Computed values

Nb_1 on clean TiC(100), unreacted adsorbed state / PBEsol (remark: the same calculation in r2SCAN+rVV10 missed its lab check; the program warned about an electronic state) / single-atom adsorption strength relative to the gas-phase atom (higher = more strongly bound) 5.43 eV